Calculated properties

LDA on r2SCAN+rVV10 geometries predicts that a shorted capacitor of wurtzite Al0.67Sc0.33N (0001) between Ti-ended TiN(111) electrodes (8 cation planes thick, ordered alloy with zigzag chains of the rarer cation, rock-salt TiN strained to fit the film, abrupt single-domain model, polarized from bottom to top, with one N vacancy in the layer of cation plane 4 from the bottom, one per 55 Å², neutral cell) (remark: not checked against measurements; the electrode is strained by up to 5.6%) has a defect formation energy of the vacancy (chemical potential from N$_2$ at 0 K, no correction applied) of 4.88 eV.
HSE06 predicts that H_i near the a-Al$_2$O$_3$/a-SiO$_2$ interface (site in a-Al$_2$O$_3$ at 3.0 Å from interface no. 1, bound to 1 O in the +1 state and to 2 Al in the -1 state) (remark: one site in one model; its depth differs with its charge) has a total spin magnetisation in charge state +1 of 0.00 Bohr magnetons, a shortest bond distance from the H atom, to a neighbouring O, charge state +1 of 0.957 Å and a Q(H) from IAO analysis, charge state +1 of 0.40 e.
LAK on r2SCAN geometries gives an In atom (bonded to 5 O and 1 H; to 6 O without the defect; 2.02 Å from the defect) at an O vacancy holding one H (charge +1; as H on metal; the missing O was bonded to 3 In; nearest metals In at 2.0 Å, In at 2.3 Å, In at 3.4 Å, In at 3.6 Å and In at 3.8 Å) in amorphous indium-zinc oxide (2:1 In:Zn) (remark: such values missed their lab check, which had only other elements; a learned potential made the glass) a ¹¹⁵In quadrupole coupling C_Q (eQV_zz/h) of -126 MHz.
HSE06 predicts that substitutional Zn on the B site in cubic BN (boron nitride) (space group F-43m) (net spin 1 μB at charge 0 and 0 μB at charge -1) (remark: such barriers missed their lab check, and real ones can be far lower) has an activation barrier for capture of a hole at charge -1, Marcus model of 0.16 eV.
r2SCAN gives P on Si's site next to vanadium (V, which isn't a vacancy) on Si's site in 4H-SiC (space group P63mc) (4H polytype, charge 0, C1 symmetry, atom: the defect's P, with 4 C as neighbours) a highest local vibrational mode (LVM) frequency with only this atom allowed to move of 539 cm^-1, a middle principal Einstein frequency of the atom with the rest of the lattice held fixed of 507 cm^-1 and a lowest principal Einstein frequency of the atom with the rest of the lattice held fixed of 501 cm^-1.
HSE06-D3(BJ)//r2SCAN+rVV10 predicts that the reaction Cl* + H* → HCl(g) (recombinative desorption) at two bonded surface atoms (In-Cl and P-H) on otherwise clean 2×2-reconstructed InP(111)A (cell cross-section 1.80 nm² parallel to the surface) (remark: not checked against measurements) has an overall reaction energy, products separated of 1.48 eV, an energy of reaction to the adsorbed products (desorption not included) of 1.08 eV and a desorption energy of the gas-phase product of 0.40 eV.
r2SCAN+rVV10//rev-vdW-DF2 gives the reaction Co(tmeda)Cl2* → CoCl2* + tmeda* on Co/Si-terminated CoSi(100) precovered with 14.1 Si per nm² (1.56 nm² cell, tmeda: tetramethylethylenediamine) (remark: the same calculation in rev-vdW-DF2 missed its lab check on clean surfaces' barriers; the surface itself rearranges; a lower path, on which other bonds change too, may exist; only an estimate, as no saddle converged; the slab's lower magnetic state isn't used; further bonds break past the saddle) an apparent activation barrier, referenced to the gas-phase reactant of -0.36 eV.
r2SCAN on HSE06 geometries gives Tc on Ga's site in β-Ga2O3 (space group C2/m) (charge +1, spin 3/2, on the Ga site with 6 O at a mean 2.00 Å, about Cs symmetry, nucleus: O with 2 Ga at 1.86 to 1.99 Å and 1 Tc at 1.97 Å, 1.97 Å from the atom with the most spin, mean of 2 alike) a nuclear quadrupole coupling constant of ¹⁷O of 4.76 MHz and an atomic spin population (Voronoi partitioning) of 0.113 electrons.
HSE06 gives an Al vacancy in the near-interface region of SiO$_2$ on polar-face Al$_{0.25}$Ga$_{0.75}$N (distance into Al$_{0.25}$Ga$_{0.75}$N from interface 1 of 5.9 Å, interface 1 being the metal-polar (0001) face of Al$_{0.25}$Ga$_{0.75}$N against SiO$_2$, neighbours 4 N) (remark: one site in one model; the defect moves or rebonds away from this site; includes a wider rearrangement of the stack; not converged with the cell's size; an unsure charge correction; this method missed its lab check) a Fermi level position above the Al$_{0.25}$Ga$_{0.75}$N VBM where the stable charge state changes between +4 and +3 of 0.20 eV, a trap depth below the Al$_{0.25}$Ga$_{0.75}$N conduction band edge, +4/+3 transition of 3.52 eV, a defect level (+4/+3) above E$_V$ of a-SiO$_2$ of 1.10 eV and an E$_{CBM}$(a-SiO$_2$) − ε(+4/+3) of 6.37 eV.
rev-vdW-DF2 predicts that *N$_2$H$_4$ → *NH$_2$NH + *H on PF$_3$*-precovered Ru(0001), 2.9 PF$_3$* nm⁻² (1.02 nm² of surface per periodic cell) (remark: not checked against measurements) has an energy change of the surface reaction, each species adsorbed on its own of -0.59 eV.
r2SCAN+rVV10//rev-vdW-DF2 gives CuH adsorbed on Al/Cu-terminated η2-CuAl(001) (axes b < c < a) (remark: the same calculation in rev-vdW-DF2 missed its lab check) a formation energy from bulk Cu and gaseous H$_2$ of -0.10 eV.
r2SCAN predicts that an O atom (bonded to 4 Zn; 3.08 Å from the defect) at interstitial H (charge -1; as a hydroxyl; nearest metals Zn at 2.0 Å, Zn at 2.3 Å, Zn at 2.5 Å, Zn at 2.5 Å and Zn at 2.8 Å) in amorphous indium-zinc oxide (1:5 In:Zn) (remark: such values missed their lab check; a learned potential made the glass; it may ionize in a larger cell; metals trap two of the electrons, and in HSE06 such forms are almost never as stable as charge +1) has a ¹⁷O quadrupole coupling constant (C_Q) of 3.23 MHz and an electric-field-gradient (EFG) asymmetry η of 0.29.
r2SCAN-D4//ωB97X-D3(BJ) predicts that the gas-phase formation of RhH$_2$Cl and AlH$_2$Cl from RhHCl$_2$ and AlH$_3$ via ligand exchange (remark: not checked against measurements) has a molar reaction enthalpy Δ$_r$H at T = 298 K of -115.6 kJ/mol.
HSE06 on r2SCAN geometries gives an O atom (bonded to 2 In and 2 Ga; 3.51 Å from the defect) at an O vacancy (charge +2; the missing O was bonded to 3 In and 1 Ga; nearest metals In at 2.3 Å, In at 2.3 Å, Ga at 2.5 Å, In at 2.9 Å and Ga at 3.6 Å) in amorphous indium-gallium oxide (1:2 In:Ga) (remark: such values missed their lab check; a learned potential made the glass; includes a lasting rearrangement of the glass) a ¹⁷O quadrupole coupling constant (C_Q) of 4.94 MHz.
harmonic transition-state theory on rev-vdW-DF2 predicts that SiH$_2$OCH(CH$_3$)$_2$(a) → SiHOCH(CH$_3$)$_2$(a) + H(a) on Ti$_5$Si$_3$(0001)-Si/Ti (remark: this method missed its lab check on barriers; the program warned about an electronic state; the barrier may be too low, as DFT didn't follow the whole path) has a log10 of the forward rate constant in s⁻¹ at 200 °C of 6.7, a log10 of the forward rate constant in s⁻¹ at 300 °C of 7.8, a log10 of the forward rate constant in s⁻¹ at 400 °C of 8.6 and a log10 of the reverse rate constant in s⁻¹ at 300 °C, per site at unit coverages of 0.8.
HSE06 predicts that a Tc substitutional on Al (TcAl) in wurtzite aluminum nitride (charge +1, spin 1/2, about Cs symmetry, nucleus: Al with 4 N at 1.89 to 1.91 Å, 3.22 Å from the atom with the most spin) (remark: the isotropic part lacks core polarization) has an isotropic hyperfine parameter a for ²⁷Al of 11.0 MHz and a b(²⁷Al) = (A$_∥$ − A$_{iso}$)/2 of 1.69 MHz.